First-principles data

- Si3H, sheet, two layers, parallel, H over a hollow: PBE0@PBE IP 5.31 eV
- tungsten disulphide, free-standing 2D crystal, 180°-twisted bilayer, S-on-S stacking: SCAN IP 5.76 eV
- Bi2Te2Se, free-standing 2D crystal, bilayer, parallel stacking, Te over Se: rSCAN IP 5.26 eV
- Zn2PBr, free-standing 2D crystal, bilayer, parallel stacking, Br over Zn: revPBE+D3(BJ) (remark: doubtful) IP 3.96 eV
- SnSSe, free-standing 2D crystal: LDA (remark: doubtful) IP 6.16 eV
- MoSeTe, free-standing 2D crystal, double layer, interlayer rotation 180°, Te at the Se top site: HSE06@PBE (remark: doubtful) IP 5.60 eV
- Bi2Te3, sheet, two layers, turned 180°, Te over a deeper Te: rev-vdW-DF2 (remark: doubtful) IP 5.16 eV
- molybdenum ditelluride, free-standing 2D crystal, bilayer, 180° twist, Te above a hollow site: vdW-DF-cx IP 5.01 eV
- InGaS2, free-standing 2D crystal: r²SCAN+D4 (remark: doubtful) IP 6.51 eV
- WSeTe, free-standing 2D crystal, bilayer, parallel stacking, Te above a hollow site: PBE+D3(BJ) (remark: doubtful) IP 5.27 eV
- Ga2TeSe, free-standing 2D crystal: LDA+SOC (remark: doubtful) IP 5.33 eV
- ZrSSe, free-standing 2D crystal, double layer, interlayer rotation 180°, S at the Se top site: HSEsol (remark: doubtful) IP 6.34 eV
- cadmium(II) iodide, free-standing 2D crystal: PBE+D3(BJ) IP 6.27 eV
- SnSb2Te4, free-standing 2D crystal: rVV10 IP 5.11 eV
- Al2SeS, free-standing 2D crystal, bilayer, parallel stacking, Se above a hollow site: r²SCAN+D3(BJ) IP 6.00 eV
- GeSb2Se4, free-standing 2D crystal: rev-vdW-DF2 (remark: doubtful) IP 5.05 eV